First-principles data

Crystal & Space group & System & Method & Remark & Result \\
\hline
F_i in a-In-Ga-Zn-O (In:Ga:Zn = 1:3:2) & - & -1 charge state, F as fluoride coordinated to Ga (2.01 Å) and Zn (2.10 Å) & r²SCAN & a learned potential made the glass & highest local vibrational mode frequency of the defect (harmonic, frozen host) 364 1/cm; net charge on that F (Bader partitioning) -0.81 e \\
polar Pca2₁ ZrO$_{2}$ containing Tb on 6.25% of cation sites together with compensating O-site vacancies on 1.56% of O sites & - & cell and ions relaxed to zero stress, single Zr$_{30}$Tb$_{2}$O$_{63}$ SQS cell, single-domain state, 1 along the long axis, 3 along P measured from the fluorite phase & LDA & not checked against measurements & stiffness tensor element c$_{11}$ 369 GPa; stiffness tensor element c$_{22}$ 388 GPa; stiffness tensor element c$_{33}$ 386 GPa; stiffness tensor element c$_{23}$ 141 GPa; stiffness tensor element c$_{13}$ 134 GPa; stiffness tensor element c$_{12}$ 165 GPa \\
bare W(110) surface & - & reaction RuO4 → RuO3* + O*, in-plane cell area 1.13 nm² & RPBE//r2SCAN+rVV10 & not checked against measurements; other bonds change too & reaction energy to the adsorbed products, relative to the separated reactants -7.82 eV \\
HCN adsorbed on Co(0001) & - & - & detailed balance with unit sticking on RPBE//rev-vdW-DF2 & the same calculation in rev-vdW-DF2 missed its lab check on binding energies & log₁₀ of the desorption rate coefficient in s⁻¹ at 200 °C 6.5; log₁₀ of the desorption rate coefficient in s⁻¹ at 300 °C 8.3; log₁₀ of the desorption rate coefficient in s⁻¹ at 400 °C 9.5 \\
Ru(0001) with adsorbed cyclo-CCCH$_{2}$CH$_{2}$CH(O)CH & - & - & RPBE//rev-vdW-DF2 & the same calculation in rev-vdW-DF2 missed its lab check & formation energy w.r.t. H$_{2}$O(g) + CH$_{4}$(g) + H$_{2}$(g) 7.99 eV \\
the gas-phase dissociative electron attachment e⁻ + RhMeF2 → RhF2 + CH3⁻ & - & - & B2GP-PLYP-D3(BJ)//ωB97X-D3(BJ) & not checked against measurements & thermochemical onset at 0 K 1.85 eV \\
alpha-quartz silica & - & (B$_\text{Si}$ + V$_\text{O}$) complex, net spin moment: 0 μB for charge +1, 1 μB for charge 0, metastable defect configuration for charge 0 & HISS & from an extrapolated curve; such values missed their lab check & Franck–Condon relaxation energy in charge state 0 after a vertical transition from charge state +1 3.93 eV \\
the aqueous equilibrium [WO4]²⁻ + C2H4O2 + H2O ⇌ [WO2(C2H3O2)(OH)3]²⁻ & - & ligand, in any protonation state: acetate & ωB97M-V/SMD//B3LYP-D4 with 12 explicit outer waters plus a DLPNO-CCSD(T) correction found without them & not checked against measurements, and ωB97M-V/SMD's mean absolute error on binding constants is 1.8 log units & log10 equilibrium constant (25 °C) -3.3 \\
amorphous In-Zn-O with In:Zn = 1:3 & - & Zn atom (neighbours O at 1.94, 1.98 and 2.04 Å; nearest metal Zn at 2.82 Å; 1.9 Å from the defect) with the most spin in its sphere at an O vacancy (charge +1; the missing O was bonded to 1 In and 3 Zn; nearest metals Zn at 1.9 Å, Zn at 1.9 Å, Zn at 2.5 Å, In at 2.6 Å and In at 3.3 Å) & HSE06 on r2SCAN geometries & a learned potential made the glass; it may ionize in a larger cell; this form is never the stable one in HSE06 & s contribution to the local spin moment in the PAW sphere 0.056 electrons; p-orbital spin population in the atom's PAW sphere 0.046 electrons; on-site d spin population (PAW sphere) 0.002 electrons \\
bare Pt(111) surface & - & one impact of a neutral 6.8 eV Xe atom, incidence angle 45° from the surface normal, impact parameters 1.34 and 1.03 Å to two top-layer Pt atoms, slab at 0 K & r2SCAN molecular dynamics & one trajectory, not a mean & maximum Xe penetration depth (measured from the highest target atom, negative above it) -1.74 angstrom; distance of closest approach between the projectile and any Pt atom 2.24 angstrom; max. recoil energy (target Pt atoms) 1.23 eV \\
wurtzite beryllium oxide & P6$_{3}$mc & B$_\text{Be}$ center, charge state +1, free-carrier scattering neglected, directionally averaged & PBEsol (partly with r2SCAN force constants) + T-matrix and Boltzmann transport & the same calculation in r2SCAN missed its lab check on dopants that give free carriers; the defect's scattering is probably a little low & defect density required to reduce the lattice thermal conductivity by 10% at 300 K 2.5e+19 cm^-3; defect density required to reduce the lattice thermal conductivity by 50% at 300 K 4.6e+20 cm^-3 \\
rearranged bare β-Ga$_{2}$O$_{3}$(010) after HF adsorption to a coverage of 5.1 nm⁻² & - & 1.37 nm² slab cell & rev-vdW-DF2//r2SCAN+rVV10 & a rebuilt layer, which a real surface needn't reach & ΔE$_{vac}$ vs. the unmodified surface (referenced to the potential deep in the slab) -0.07 eV \\
cubic SrMg & Pm$\bar{3}$m & DFT-r2SCAN optimised crystal structure & r2SCAN+SOC + Boltzmann transport with a constant mean free path & not checked against measurements & Δρ$_{⊥}$/ρ$_{0}$ (orbital, averaged over three axes, Bλ = 100 T·nm) 1.8 %; Δρ$_{⊥}$/ρ$_{0}$ (orbital, averaged over three axes, Bλ = 1000 T·nm) 34 %; orbital Δρ/ρ (B ∥ I, three-axis average, Bℓ = 100 T nm) 0.37 %; orbital Δρ/ρ (B ∥ I, three-axis average, Bℓ = 1000 T nm) 6.6 % \\
B-doped zinc-blende AlN (16.7% of cations replaced) & - & 0 GPa, Al$_{40}$B$_{8}$N$_{48}$ quasirandom supercell, single configuration & r²SCAN & not checked against measurements & ΔE relative to wurtzite 52.0 meV per formula unit \\
Si(100)-(2×1):H,NH$_{2}$ with one of each on every dimer and all NH$_{2}$ along the same edge of the row & - & C atom (bonded to 3 H and Al; one of 2 alike) of intact adsorbed AlMe2Cl, 0.85 nm⁻² coverage & PBEsol ΔSCF on r2SCAN+rVV10 geometries & its lab check passed, but had no case like this & C 1s BE (vs. E$_{vac}$ of the adsorbate-free surface, one-point calibration to experiment) 287.67 eV \\
amorphous Al$_{2}$O$_{3}$ with 7.2 OH/nm² & - & reaction MoOF4 → MoOF3* + F* at a full inhibitor layer of aniline (bound by aniline + OH* → C6H6N* + H2O; 4.5 per nm²), A = 1.11 nm², P = 10 Pa & transition-state theory on r2SCAN+rVV10 & not checked against measurements; from a constrained structure, not a true saddle; in the adsorbed product the ligand only bridges to the surface; one patch of a glass that a learned potential made; the product can fall back, so it assumes a further step that takes 1 s; the slab has a lower form; the top may be a constrained point on the way into the layer; with estimated vibrations & log10 of the net rate per site in s⁻¹ at 250 °C, ignoring competing reactions -11.3; log10 of the net rate per site in s⁻¹ at 400 °C, ignoring competing reactions -12.0; log10 of the net rate per site in s⁻¹ at 550 °C, ignoring competing reactions -12.3 \\
the gas-phase dissociative ionization e⁻ + Al(NH2)3 → Al(NH2)2⁺ + NH2 + 2 e⁻ & - & - & PBE0-D3(BJ)//ωB97X-D3(BJ) & not checked against measurements & thermochemical onset at 0 K 11.09 eV \\
P42/nmc tetragonal HfO$_{2}$, Nd on 6.25% of cation sites, compensating O vacancies on 1.56% of O sites & - & epitaxially strained to the (111) plane of the polar phase at 0% biaxial strain, in its own lowest-energy orientation, single Hf$_{30}$Nd$_{2}$O$_{63}$ SQS & r²SCAN & not checked against measurements; the tetragonal cell is distorted, and is tetragonal only on average & mean electronic dielectric constant 4.68 \\
bilayer of a-SiO$_{2}$ on top of a-InGaZnO$_{4}$ & - & O atom (bonded to 1 H at 1.01 Å, 1 Ga at 1.97 Å and 2 In at 2.17 to 2.42 Å; bonded to the added H; 4.1 Å into the amorphous InGaZnO4 from the interface) at Sn on Ga's site with added H (charge +2; 3.1 Å into the amorphous InGaZnO4 from the interface) in a stack & HSE06 & one small model of the interface & q$_{IAO}$(O) in the ground state -0.72 e \\
pristine Ir(111) & - & O atom (bonded to C, and to Ir of the surface) of intact adsorbed COS, 0.98 nm⁻² coverage & RPBE ΔSCF on r2SCAN+rVV10 geometries & its lab check passed, but had no case like this; at best metastable, as a reacted form is lower & binding energy E$_{b}$ of the oxygen 1s level with respect to the Fermi energy after calibration to one experimental line 531.38 eV \\
the gas-phase dissociation SnO2 → SnO + O & - & - & CCSD(T)//ωB97X-D3(BJ) & not checked against measurements & bond dissociation energy at 0 K 2.43 eV \\
gas-phase dissociative attachment (e + Ru(O$_{2}$CH)$_{3}$ → O$_{2}$CH + Ru(O$_{2}$CH)$_{2}$⁻) & - & - & ωB97M-V//ωB97X-D3(BJ) & not checked against measurements; a ground state's spin is unsure & thermochemical onset at 0 K 1.88 eV \\
HF adsorbed on bare Pd(111) & - & coverage 0.95 per nm², intact & r2SCAN+rVV10 & - & surface deformation energy 0.00 eV; adsorbate strain energy (distortion/interaction analysis) 0.02 eV; interaction energy of the deformed adsorbate and surface -0.29 eV; E$_{ads}$,nl (nonlocal dispersion part of the adsorption energy) -0.08 eV; ΔZPVE upon adsorption 0.01 eV; maximum harmonic frequency of the adsorbate 3639 1/cm \\
aqueous cleavage of the Ga-O bond of Ga(OH)2(H2O)-OSn(OH)3 (a cluster model of an oxide of In, Ga, Zn or Sn, such as IGZO or ITO) by water & - & +3 explicit H2O, pure H2O, hydrolysis & PBE0-D3(BJ)/SMD//B3LYP-D4 & this method missed its lab check; the change with temperature is unreliable; the metal has fewer neighbors than in many solids, so may react far more easily than its film; the metal may hold too few waters; ωB97M-V's barriers on metals are below measured ones; forms with a further bridge, which can be much lower, were left out & log10 k (Eyring, per bond, k in s⁻¹, 80 °C, pure water) 9.0; log10 k (Eyring, per bond, k in s⁻¹, 160 °C, pure water) 9.7 \\